## trigonal FeMnSe2 in P-3m1, trigonal, -2.4% uniaxial strain along [0001]
DFT-PBE results
mean transverse strain: 0.721 %

## Zn4Ga2O7 in P63/mmc, +1.5% uniaxial strain along [11-20]
DFT-PBEsol results
mean transverse strain: -0.569 %

## monoclinic NiPdSi2 in P21, monoclinic, -1.5% uniaxial strain along [001]
DFT-PBEsol results
remark: doubtful
mean transverse strain: 0.592 %

## HfO2 in P42/nmc, +1% uniaxial strain along [001]
DFT-PBEsol results
mean transverse strain: -0.107 %